Ge2Pb2Si [Cm, #8]
functional: mBEEF
D(E) averaged from about 0.2 eV below to about 0.2 eV above EF: 0.126 states/eV per atom

ordered Cd0.25Hg0.75Se0.75Te0.25 [Amm2, #38]
functional: r²SCAN-L
heat of formation: -0.28 eV per atom

MoW3S8 [Imm2], -1% uniaxial strain along [100]
functional: r²SCAN+D3(BJ)
remark: doubtful
conduction-band effective mass: 0.58 m₀

Co2Nb3Si4W [C2, #5]
functional: PET-OMat-S (machine-learned potential)
isotropic shear modulus μ (Hill approximation): 131.1 GPa
E_VRH: 324.9 GPa
VRH Poisson's ratio: 0.239
polycrystalline longitudinal elastic wave velocity vl: 6.822 km s⁻¹
transverse acoustic velocity vT in polycrystalline form: 3.997 km s⁻¹
Debye temperature derived from elastic moduli: 547.3 K

FeNi14Pt [Amm2, #38], -2.25% biaxial strain in the (100) plane
functional: HSE06
computed band gap: 0.00 eV

MnTeS2 [R-3m], -2% biaxial strain in the (0001) plane
functional: r²SCAN-L
net magnetic moment μ: 0.50 μB/atom

FeSbO4 (iron antimonate) [I4_1md, #109], -1.2% biaxial strain in the (001) plane
functional: r²SCAN+rVV10
remark: doubtful: the result may have an error that comes from the set-up or the analysis
largest local magnetic moment (spin contribution): 4.000 μB

ordered Ga0.625Al0.375As [R3m, #160], +1% uniaxial strain along [11-20]
functional: GFN1-xTB (tight binding)
volume: 23.2 Å³ per atom